DFT results

hexagonal ZrWS₄ in P-6m2 (+2% biaxial strain in the (0001) plane, other dimensions held) was studied in r2SCAN meta-GGA (remark: doubtful: the average over energy may be far from the value at the Fermi level itself, and can even change the other way), where its DOS within ~0.2 eV of E_F equals 0.177 states/eV per atom.

Within DFT (PBEsol), C40 tantalum disilicide in P6₄22 is found to have a DOS within ~0.2 eV of E_F of 0.340 states/eV per atom.

Within DFT (PBE), tetragonal TiMg in P4/mmm is found to have a DOS within ~0.2 eV of E_F of 1.006 states/eV per atom, a ⟨v_F⟩ of 3.203 10⁵ m/s, an electron spin polarization in an energy window around E_F of 6.29 %, a largest atomic spin magnetic moment of 0.958 Bohr magnetons and a total energy with respect to the CuPt structure type of 13.13 meV atom⁻¹.

rock salt neodymium monoselenide in Fm-3m was studied in PBE+U, where its DOS within ~0.2 eV of E_F equals 0.682 states/eV per atom, its ⟨v_F⟩ equals 5.766 10⁵ m/s, its electron spin polarization in an energy window around E_F equals 39.17 % and its largest atomic spin magnetic moment equals 3.078 Bohr magnetons. As measured, it has an ordered moment of 1.57 μB (cubic, for Nd, 4.2 K).

orthorhombic Fe₃Co in Cmmm (+1.5% uniaxial strain along [001]) was studied in DFT-LDA (remark: doubtful), where its DOS within ~0.2 eV of E_F equals 1.309 states/eV per atom.

Within PBE+D3(BJ), tetragonal GeOS in P4/nmm is found to have a DOS within ~0.2 eV of E_F of 0.536 states/eV per atom.

rhombohedral PbHfH₆ in R-3m (on the lattice of BaHfH6) was studied in DFT (PBEsol), where its DOS within ~0.2 eV of E_F equals 0.268 states/eV per atom.

cubic Rb₂WCl₆ in Fm-3m was studied in DFT (PBE), where its DOS within ~0.2 eV of E_F equals 1.325 states/eV per atom.

monoclinic In₃SbSe₃Te₃ in Pm was studied in DFT-LDA, where its DOS within ~0.2 eV of E_F equals 0.189 states/eV per atom.

CrSi2-type tantalum digermanide (+1.5% biaxial strain in the (0001) plane) was studied in MS2, where its DOS within ~0.2 eV of E_F equals 0.371 states/eV per atom.

orthorhombic NbMoO₅ in Amm2 (+2% biaxial strain in the (010) plane) was studied in DFT (PBEsol), where its DOS within ~0.2 eV of E_F equals 0.334 states/eV per atom, its mean in-plane stress (negative in compression) equals 7.337 GPa and its electron spin polarization in an energy window around E_F equals 2.44 %.

Within DFT (PBE), Ti3Ni3Al2 in Pm (-2% uniaxial strain along [001]) is found to have a DOS within ~0.2 eV of E_F of 0.888 states/eV per atom.